Computed values

Q: What does optB88-vdW//rev-vdW-DF2 give for OCHC(C)CHO on the (100) surface of iridium (remark: the same calculation in rev-vdW-DF2 missed its lab check)?
A: The ΔE_form with CH4, H2O and H2 gases as the energy reference is 4.45 eV.